Calculated properties

crystal	case	method	remark	N$_{contacts}$/A for O(film)–Al(electrode) [per nm²]	min. contact length (film O to electrode Al) [Å]	average O(film)–Al(electrode) bond length [Å]	N$_{contacts}$/A for Pb(film)–Al(electrode) [per nm²]	min. contact length (film Pb to electrode Al) [Å]	average Pb(film)–Al(electrode) bond length [Å]
a shorted capacitor of tetragonal (P4mm) PbZr0.5Ti0.5O3 (001) between Al(001) electrodes	16 cation planes thick, ending in (Zr,Ti)O2 below and PbO above, ordered alloy, fcc Al strained to fit the film, abrupt single-domain model, polarized away from the top interface, at the interface that the polarization points away from	r2SCAN+rVV10	not checked against measurements	6.3	1.73	1.74	6.3	3.12	3.12